a-Al0.69Sr0.25Si0.06O1.4 by a learned potential → ρ 3.261 g/cm³, number density 73.000 atoms/nm³, average cation CN 4.851
Fe0.58Nb0.2Cr0.11Sc0.11 metallic glass by DFT-r2SCAN (remark: a learned potential made the glass) → ρ 7.089 g/cm³, mean coordination number 12.64, mean nearest-neighbour bond distance 2.755 Å, formation energy E_f 0.187 eV per atom
amorphous Sb38Ge23S39 by r2SCAN+rVV10 (remark: a learned potential made the glass) → ρ 4.60 g/cm³
a-Hf0.77Al0.23O1.89 by r2SCAN+rVV10 (remark: a learned potential made the glass) → ρ 8.33 g/cm³
a-Sb0.58Se0.22Te0.2 by r2SCAN+rVV10 (remark: a learned potential made the glass) → ρ 5.813 g/cm³, Young's modulus (Y) 24.668 GPa, mean coordination number 2.740, mean nearest-neighbour bond distance 2.820 Å, formation energy E_f -0.016 eV per atom
a-La0.4Ta0.36Nb0.24O2.1 by r2SCAN+rVV10 (remark: a learned potential made the glass) → ρ 6.488 g/cm³, Young's modulus (Y) 76.173 GPa, mean coordination of the cations 6.396, mean nearest-neighbour bond distance 2.227 Å, formation energy E_f -3.318 eV per atom
amorphous silicon aluminum boron oxynitride (Al/(Si+Al+B) = 0.24, B/(Si+Al+B) = 0.06, N/(N+O) = 0.68) by r2SCAN+rVV10 (remark: a learned potential made the glass) → ρ 2.92 g/cm³
amorphous silicon magnesium oxynitride (Mg/(Si+Mg) = 0.35, N/(N+O) = 0.56) by r2SCAN+rVV10 (remark: a learned potential made the glass) → ρ 2.90 g/cm³